PBEsol predicts that Cs2SiTe3 in C2/m has a calculated Eg^dir of 1.14 eV.
HSE06 predicts that MgO has a calculated Eg^dir of 6.56 eV, a mass per unit volume of 3.61 g cm⁻³ and a ΔE vs. competing phases of -1504 meV/atom. Experiment gives it a band gap of 7.8 eV (direct) and a density of 3.58 g/cm³ (periclase, 298 K).
HSE06 gives Be4PoTe3 in I-42m a calculated Eg^dir of 2.51 eV and a calculated band-gap energy (incl. SOC) of 1.84 eV.
HSE06 gives BiZnReO7 in P-3 a calculated Eg^dir of 2.54 eV and a calculated band-gap energy (incl. SOC) of 2.55 eV.